Task: estimate the HSE06 at r2SCAN's lattice result for Si on Hf's site next to Sn on Hf's site in monoclinic HfO2 (P21/c) (charge 0, C1 symmetry, local vibrational mode: the highest of 3, mainly a stretch of O-Si) (remark: its lab check passed, but had no case like this).
Answer: harmonic wavenumber ν̃ 898 1/cm